Computed values

Formula  Symmetry  System  Method  Distance from O to its farthest first-shell neighbor [Å]  Lattice strain perpendicular to the (001) planes [%]
TaAlO4  C2/m  -1.5% (001) biaxial strain  DFT (PBE)  2.171  0.945